DFT results

## LaIn in Pmma
r²SCAN results
imaginary part of the interband dielectric function at 0.5 eV: 60
imaginary part of the interband dielectric function at 0.75 eV: 52
imaginary part of the interband dielectric function at 1 eV: 46
imaginary part of the interband dielectric function at 1.25 eV: 36
imaginary part of the interband dielectric function at 1.5 eV: 29
imaginary part of the interband dielectric function at 2 eV: 24

## tetragonal Mg2InSn in P4/mmm
r²SCAN results
V/N: 23.1 Å^3/atom